DFT results

Task: estimate the PET-MAD-S 1.6 (machine-learned potential) result for the indium niobium oxide InNbO4 [C2/m].
Answer: mean lattice thermal conductivity at 300 K 5.842 W/(m K) and mean lattice thermal conductivity at 300 K with a single isotope of each element 5.845 W/(m K)